{"compound": "YWMnSi2", "space_group": "I-4m2, no. 119", "method": "r2SCAN", "mean Bader charge (Y) [e]": 1.70, "mean Bader charge (W) [e]": -0.07, "mean Bader charge (Mn) [e]": 0.31, "mean Bader charge (Si) [e]": -0.97}
{"compound": "Cs2RbIrCl6", "space_group": "Fm-3m", "method": "r²SCAN+rVV10", "mean Bader charge (Cs) [e]": 0.88, "mean Bader charge (Rb) [e]": 0.85, "mean Bader charge (Ir) [e]": 1.08, "mean Bader charge (Cl) [e]": -0.61}
{"compound": "Na2MgZrS4", "space_group": "P2/m, no. 10", "method": "r2SCAN", "mean Bader charge (Na) [e]": 0.86, "mean Bader charge (Mg) [e]": 1.71, "mean Bader charge (Zr) [e]": 2.24, "mean Bader charge (S) [e]": -1.42}
{"compound": "TiCo3B2", "space_group": "P6/mmm", "method": "r2SCAN", "mean Bader charge (Ti) [e]": 1.52, "mean Bader charge (Co) [e]": -0.26, "mean Bader charge (B) [e]": -0.37}